Calculations on P substituting for Ge in stannite Cu2HgGeS4 (I-42m) (1 in 4) with HSE06 yield an energy of substitution of 1.92 eV. Calculations on a lead atom occupying a zinc lattice site in LiNbO3-type zinc metatitanate (substituted fraction x = 1/8) with rev-vdW-DF2 (remark: doubtful: it includes the strain energy of another functional's geometry) yield an energy of substitution of 1.94 eV.